First-principles data

When TiNbSiGe (space group Cm) is calculated with DFT (PBE), the lattice constant a is 8.897 Å, the lattice constant b is 3.619 Å, the lattice constant c is 4.658 Å, the density is 6.276 g/cm³, the mean distance to the nearest neighbour is 2.584 Å and the β of the conventional cell is 121.6 °. When a free-standing 2D crystal of ordered In₀.₅Ga₀.₅S (space group P6₃mc) (thickness 1 layer) is calculated with HSE06@PBE, the theoretical smallest direct gap is 2.947 eV. When the scheelite strontium tungsten oxide(0 0 1) surface (film thickness 8.9 Å) is calculated with HSE06@PBE, the ionization energy is 8.4 eV. When a film, in (100) orientation, of SrCdGeTe₄ (slab thickness of about 13 Å, indexed in the ordered cell, Te atoms nearest the surface replaced with Se) is calculated with HSE06@PBE, the theoretical band gap is 1.3 eV.